With transition-state theory on ωB97M-V//r2SCAN+rVV10 with a CCSD(T) cluster correction, we obtain for the reaction GeH3* + H* → GeH2* + H2(g) (elimination from an adsorbed fragment; the group's H leaves with the other site's H) at neighbouring atoms of two dimers in one row (Si-GeH3 and Si-H) on otherwise H-covered Si(001)-2×1 (2.36 nm² cell) (remark: not checked against measurements) a base-10 logarithm of the barrier-crossing rate constant in s⁻¹ at 400 °C of -10.2, a base-10 logarithm of the barrier-crossing rate constant in s⁻¹ at 600 °C of -4.9, a base-10 logarithm of the barrier-crossing rate constant in s⁻¹ at 800 °C of -1.5 and a base-10 logarithm of the barrier-crossing rate constant in s⁻¹ at 1000 °C of 0.8.

With r2SCAN ΔSCF on r2SCAN+rVV10 geometries, we obtain for a surface Hf atom (bonded to 6 O, and to O of the adsorbate; 1.8 Å below the adsorbate-free surface's top heavy atom) beside intact adsorbed MeOH on hydroxylated monoclinic HfO2(-111), with 2.3 terminal OH and 2.3 bridging OH per nm² (coverage 0.76 per nm²) (remark: its lab check passed, but had no case like this; its calibration, in a metal, may not carry over; less sure for a transition metal in a compound) a binding energy E_b of the hafnium 4f7/2 level with respect to the vacuum level of the surface without adsorbates (calibrated to one measured line) of 21.50 eV.

With scalar-relativistic r2SCAN, we obtain for an isolated neutral Ca–Hf atom pair (lowest electronic state found, relative to the separate atoms) (remark: not checked against measurements; lacks spin-orbit coupling, which matters here) an E_int at R = 1.6 Å of 11.71 eV, an E_int at R = 1.8 Å of 5.126 eV, an E_int at R = 2 Å of 2.098 eV, an E_int at R = 2.2 Å of 0.732 eV, an E_int at R = 2.4 Å of 0.043 eV and an E_int at R = 2.6 Å of -0.399 eV.

Calculations on Cl interstitial in low-density amorphous InGaZnO4 (4.75 g/cm³) (Fermi level at the conduction band minimum, against ½Cl2) with DFT (r2SCAN) (remark: a learned potential made the glass; not checked against measurements) yield a site-to-site standard deviation of the formation energy in charge state -1 of 0.35 eV.